DFT results

Q: What does r2SCAN+rVV10 give for a Pt dopant on a Cu site in Ti₅Cu intermetallic (Cmmm, no. 65) (1 in 6)?
A: The electronic density of states near the Fermi level (within about 0.4 eV) is 1.341 states/eV per atom.

Q: What does rVV10 give for a neutral Mo-site vacancy (site 3 of 3) in Mo₃Se₆TaTe₂ (P1, no. 1) (24-atom cell)?
A: The electronic density of states near the Fermi level (within about 0.4 eV) is 0.560 states/eV per atom.

Task: estimate the r²SCAN result for a neutral Au-on-Ni antisite in Mg4NiAu2 (R-3m) (28-atom cell).
Answer: electronic density of states near the Fermi level (within about 0.4 eV) 0.317 states/eV per atom

Task: estimate the HSE result for a neutral interstitial N atom in MnPd₁₄Ga intermetallic (P4/mmm, no. 123) (32-atom cell).
Answer: electronic density of states near the Fermi level (within about 0.4 eV) 0.543 states/eV per atom, spin polarisation near the Fermi level -34.59 %, net spin magnetic moment per cell 13.92 Bohr magnetons and largest atomic spin magnetic moment 4.448 Bohr magnetons

Task: estimate the GGA-PBEsol result for ordered Mn₃Si₀.₇₅Ge₀.₂₅ (Pm-3m, no. 221) (remark: doubtful).
Answer: electronic density of states near the Fermi level (within about 0.4 eV) 0.916 states/eV per atom, spin polarisation near the Fermi level 69.11 %, modulus of rigidity (Hill average) 101.9 GPa, E_VRH 265.1 GPa, highest zone-center phonon frequency of the computed cell 376.8 cm⁻¹ and largest atomic spin magnetic moment 2.351 Bohr magnetons

Q: What does r²SCAN give for a neutral Ga-on-Pt antisite (site 1 of 4) in Ca2Pt7GaP3 (I-4m2) (26-atom cell)?
A: The electronic density of states near the Fermi level (within about 0.4 eV) is 0.343 states/eV per atom.

Q: What does HSE give for Pb substituting for Si in Nb3Si2 (P4/mbm) (1 in 12)?
A: The electronic density of states near the Fermi level (within about 0.4 eV) is 0.439 states/eV per atom.

Task: estimate the LDA result for a neutral Mo-site vacancy in molybdenum cobalt phosphide MoCoP (Pnma, no. 62) (24-atom cell).
Answer: electronic density of states near the Fermi level (within about 0.4 eV) 0.735 states/eV per atom

Task: estimate the GGA-PBEsol result for MoCrC2 (P63/mmc).
Answer: electronic density of states near the Fermi level (within about 0.4 eV) 0.561 states/eV per atom

Q: What does HSE12s give for a neutral Ag-on-Hf antisite in HfCo4Ag (F-43m) (24-atom cell)?
A: The electronic density of states near the Fermi level (within about 0.4 eV) is 0.322 states/eV per atom, the spin polarisation near the Fermi level is -3.11 %, the net spin magnetic moment per cell is 30.54 Bohr magnetons and the largest atomic spin magnetic moment is 2.192 Bohr magnetons.

Q: What does GGA-PBEsol give for P substituting for S (site 2 of 4) in a sheet of TaMo3S4Se4 (1 in 12)?
A: The electronic density of states near the Fermi level (within about 0.4 eV) is 0.423 states/eV per atom.

Q: What does GGA-PBEsol give for BaAg₂Ga₃ intermetallic (P6/mmm, no. 191)?
A: The electronic density of states near the Fermi level (within about 0.4 eV) is 0.375 states/eV per atom, the modulus of rigidity (Hill average) is 32.20 GPa, the E_VRH is 83.10 GPa, the stiffness matrix element C11 is 96.94 GPa, the stiffness matrix element C12 is 46.93 GPa and the stiffness matrix element C13 is 44.59 GPa.

Task: estimate the GGA-PBEsol result for a neutral N-on-C antisite (site 2 of 2) in C₄NO₃Ti₈ (R-3m, no. 166) (32-atom cell).
Answer: electronic density of states near the Fermi level (within about 0.4 eV) 0.374 states/eV per atom

Task: estimate the HSE result for Sc substituting for Hf in HfPtGa (P-62c) (1 in 12).
Answer: electronic density of states near the Fermi level (within about 0.4 eV) 0.242 states/eV per atom

Q: What does r²SCAN give for a neutral Rh vacancy (site 2 of 2) in MgRh2Ni (I-4m2) (32-atom cell) (remark: doubtful: the average over energy may be far from the value at the Fermi level itself, and can even change the other way)?
A: The electronic density of states near the Fermi level (within about 0.4 eV) is 1.021 states/eV per atom.

Q: What does HSE give for a neutral Ni-site vacancy in palladium nickel selenide Pd₃NiSe₄ (P4₂/m, no. 84) (32-atom cell) (remark: doubtful: the average over energy may be far from the value at the Fermi level itself, and can even change the other way)?
A: The electronic density of states near the Fermi level (within about 0.4 eV) is 0.200 states/eV per atom.

Q: What does HSEsol give for Au substituting for Ir (site 2 of 2) in WFeIr6 (P4/mmm) (1 in 24)?
A: The electronic density of states near the Fermi level (within about 0.4 eV) is 0.363 states/eV per atom, the net spin magnetic moment per cell is 0.000 Bohr magnetons and the largest atomic spin magnetic moment is 3.735 Bohr magnetons.

Q: What does rev-vdW-DF2 give for a Sb dopant on a Te site (site 2 of 2) in Pt₃Se₄Te₂ (R3, no. 146) (1 in 8)?
A: The electronic density of states near the Fermi level (within about 0.4 eV) is 0.350 states/eV per atom.

Task: estimate the r²SCAN result for Cu₂Ge₃SiSr₂ (Pm, no. 6).
Answer: electronic density of states near the Fermi level (within about 0.4 eV) 0.309 states/eV per atom

Q: What does GGA-PBEsol give for a C dopant on a B site in BCaSi (P-6m2, no. 187) (8.33% C)?
A: The electronic density of states near the Fermi level (within about 0.4 eV) is 0.306 states/eV per atom.

Task: estimate the HISS result for a Ga dopant on a Zn site in CoPtZn₂ intermetallic (Fm-3m, no. 225) (1 in 16) (remark: doubtful).
Answer: electronic density of states near the Fermi level (within about 0.4 eV) 0.259 states/eV per atom

Q: What does HSE give for CaZn₃Al intermetallic (I4mm, no. 107)?
A: The electronic density of states near the Fermi level (within about 0.4 eV) is 0.362 states/eV per atom.

Q: What does HSE give for an Y dopant on a Ti site in α-Cr₂Ti (1 in 8)?
A: The electronic density of states near the Fermi level (within about 0.4 eV) is 0.503 states/eV per atom.

Q: What does r2SCAN-L give for a neutral interstitial O atom in Cl₆NaSbTl (P312, no. 149) (27-atom cell)?
A: The electronic density of states near the Fermi level (within about 0.4 eV) is 0.136 states/eV per atom.

Task: estimate the LDA result for a neutral interstitial O atom in niobium iron boride NbFeB₄ (P6/mmm, no. 191) (24-atom cell).
Answer: electronic density of states near the Fermi level (within about 0.4 eV) 0.374 states/eV per atom

Task: estimate the LDA result for a neutral Ru-site vacancy (site 4 of 4) in Ru₆CoCuAl₈ intermetallic (P4/mmm, no. 123) (32-atom cell) (remark: doubtful).
Answer: electronic density of states near the Fermi level (within about 0.4 eV) 0.567 states/eV per atom

Task: estimate the r2SCAN+rVV10 result for a neutral Ni-on-Al antisite (site 4 of 4) in Rh2Ni5Al7 (P2/m) (28-atom cell).
Answer: electronic density of states near the Fermi level (within about 0.4 eV) 0.493 states/eV per atom

Task: estimate the r²SCAN result for Cu substituting for Ru in EuRu2P2 (I4/mmm) (1 in 10) (remark: doubtful: it relaxed to a cell whose proportions differ from the given one's by over 8%).
Answer: electronic density of states near the Fermi level (within about 0.4 eV) 0.970 states/eV per atom, spin polarisation near the Fermi level 62.29 %, net spin magnetic moment per cell 34.96 Bohr magnetons and largest atomic spin magnetic moment 6.870 Bohr magnetons

Q: What does HSE03 give for Ir substituting for Pt in ZrPt2Ag (I4/mmm) (1 in 16)?
A: The electronic density of states near the Fermi level (within about 0.4 eV) is 0.324 states/eV per atom.

Task: estimate the GGA-PBEsol result for a neutral Bi interstitial in nickel bismuth oxide NiBi₂O₆ (Pnnm, no. 58) (36-atom cell).
Answer: electronic density of states near the Fermi level (within about 0.4 eV) 0.287 states/eV per atom

Q: What does optB88-vdW give for La2Ag4ZnAl3 (C222)?
A: The electronic density of states near the Fermi level (within about 0.4 eV) is 0.682 states/eV per atom.

Q: What does HISS give for Zr4Ti7VMo4 (C2/m) (far pair) (remark: doubtful: the cells may differ in a second way, such as a distortion that only some of them made, so their differences needn't come from the stated change)?
A: The electronic density of states near the Fermi level (within about 0.4 eV) is 0.966 states/eV per atom.